First-principles data

zincite (ZnO), indium-on-zinc substitution next to a nitrogen-on-oxygen substitution, in its lowest form at each charge; hybrid DFT (HSE06) (remark: its two charges lie on unlike sites or axes; it may have changed its form; not checked against measurements); thermodynamic transition level ε(+1/0) relative to the valence band maximum under -2% biaxial strain in the (001) plane: 0.571 eV
amorphous In-Ga-Zn oxide (In:Ga:Zn = 3:2:1), Ga atom (bonded to 5 O; 2.69 Å from the defect) at interstitial H (charge +1; as a hydroxyl; nearest metals Ga at 2.4 Å, In at 2.6 Å, Ga at 2.7 Å, Ga at 2.7 Å and In at 3.2 Å); DFT (r2SCAN) (remark: such values missed their lab check; a learned potential made the glass); ⁷¹Ga quadrupole coupling C_Q (eQV_zz/h): 16.6 MHz; EFG asymmetry parameter η: 0.69
gas-phase reaction Hf(CH3O)(MeCp)2(CH3) + cyclo[CH2SiH2CH2SiH2] → Hf(CH2SiH2CH2SiH2OCH3)(MeCp)2(CH3), second reactant: a molecular model of a carbosilane ring of two Si; surface modeled: a low-k organosilicate; ωB97X-D3(BJ); change in entropy from reactants to products at 298 K and 1 bar: -186.6 J/(mol K); zero-point energy correction to the reaction enthalpy: 8.5 kJ mol⁻¹
gaseous Ti(C5H4tBu)2Cl2, from the crystal with space group P212121, 4 formula units per primitive cell; r2SCAN on an unrelaxed geometry taken from a crystal; S = 1 state energy relative to S = 0: 215 kJ mol⁻¹
MgCl2 surface with (10-14) orientation, reaction Mg(PF3)* + PF3(g) → Mg(PF3)2* at a top Mg atom (originally bonded to 5 Cl), 1.56 nm² cell; ωB97M-V//r2SCAN+rVV10 (remark: not checked against measurements; a state may be metastable); reaction energy of the ligand's uptake: 0.64 eV
molybdenum silicide MoSi2 (I4/mmm, #139), palladium diffusing by the vacancy mechanism, on Si's site, paired with a vacancy of Si; DFT (r2SCAN) (remark: not checked against measurements; may not be converged with the cell's size); solute–vacancy binding energy (positive = attractive): 0.19 eV
initially unpassivated tungsten (110) surface with iodine adsorbed to an areal density of 4.7 atoms/nm², 0.85 nm² cell; r2SCAN+rVV10 (remark: from a provisional projection); initial mean ICOHP of intact W–W backbonds, surface W later bonded to 1 added I: -2.60 eV; mean ICOHP per intact W–W back bond in the modified surface, surface W carrying 1 added I: -2.53 eV
AlH3Cl on Al-terminated NiAl(100); RPBE//rev-vdW-DF2 (remark: the same calculation in rev-vdW-DF2 missed its lab check); energy of formation from Al(s), HCl(g) and H2(g): -2.81 eV
α-quartz SiO2 (P3221), C on O's site next to S on O's site, charge +1, spin 1/2, about C1 symmetry, nucleus: C with 1 S at 1.76 Å and 2 Si at 1.86 Å, part of the defect and with the most spin; r2SCAN on HSE06 geometries; spin density integrated over the atom's Voronoi cell: 0.727 electrons
(1-102)-oriented α-Al2O3 with 6.6 HBr/nm² adsorbed on a previously adsorbate-free surface, removal of one surface atom as AlBr3(g), 1.22 nm² cell; HSE06//r2SCAN+rVV10 (remark: not checked against measurements; a rebuilt layer, which a real surface needn't reach; an upper bound); lowest removal energy found among the sites, with any ligands supplied by the surface: 2.00 eV
short-circuited TiC(111)/HfO2(001)/TiC(111) capacitor with a polar Pca2_1 film and Ti-terminated electrodes, 8 cation planes thick, rock-salt TiC strained to fit the film, abrupt single-domain model, polarization counted from cubic fluorite; RPBE on r2SCAN+rVV10 geometries (remark: the same calculation in HSE06 missed its lab check; the film became distorted at an interface); n-type SBH (polarization away from the interface): 1.02 eV; electron barrier height for polarization directed toward the interface: 0.52 eV; p-type SBH (polarization away from the interface): 3.51 eV; hole Schottky barrier height with polarization pointing toward the interface: 4.01 eV
2H-MoSe2 (P63/mmc, #194), rhodium-on-molybdenum substitution; DD-RSH-CAM (remark: a charge may not be stable; a further charge may be stable); lowest stable charge state: -1 e
interstitial H near the SiO2 interfaces with the +c and −c polar faces of 4H-SiC (interface model 3), 4.9 Å into the 4H-SiC from interface 1, the Si face, (0001), of 4H-SiC against SiO2, bonded to 1 C + 1 Si at charge +1, bonded to 3 Si at charge -1, Fermi level at the VBM of 4H-SiC, against H2 molecules; DFT (r2SCAN) (remark: one site in one model; not checked against measurements); formation energy (q = +1): 0.94 eV; formation energy (q = 0): 2.89 eV; formation energy (q = -1): 3.80 eV
zinc blende GaSb, beryllium-on-gallium substitution next to a vacancy on the antimony sublattice, charge 0, Cs symmetry, local vibrational mode: the 3rd highest of 3; RPBE at r2SCAN's lattice; vibrational wavenumber in the harmonic approximation using a cell with 64 sites and a single k point: 248 cm^-1
wurtzite GaN, calcium-on-gallium substitution next to a tin-on-gallium substitution, charge +1, spin 1/2, about C1 symmetry, nucleus: Ca with 5 N at 2.19 to 2.96 Å, part of the defect, 2.24 Å from the atom with the most spin; hybrid DFT (HSE06) (remark: the isotropic part lacks core polarization); ⁴³Ca hyperfine tensor eigenvalue of smallest absolute value: -7.66 MHz; middle principal ⁴³Ca hyperfine interaction constant by absolute value: -7.80 MHz; largest-magnitude principal value of the ⁴³Ca hyperfine tensor: -29.6 MHz
pristine (001) facet of m-HfO2, C atom (bonded to 3 H and N; C-N 1.46 Å; one of 2 alike) of intact adsorbed SiMe2(NMe2)2, coverage 0.95 per nm²; HSE06 ΔSCF on r2SCAN+rVV10 geometries (remark: not checked against measurements; the surface is metastable, as it has a lower form; a bond of the surface opens); ΔBE(C 1s) relative to C bonded to 3 H and 1 N in Me2Si(NMe2)2(g): 0.23 eV